crystal; space group; theory; result
orthorhombic GaPd6La2Si; #59; r2SCAN meta-GGA; "CIELAB lightness 78; CIELAB a* (+ red, − green) 1; CIELAB b* 7; C*ab 7"
La4MgZn5; P4/mmm; r2SCAN meta-GGA; bulk modulus B0 49 GPa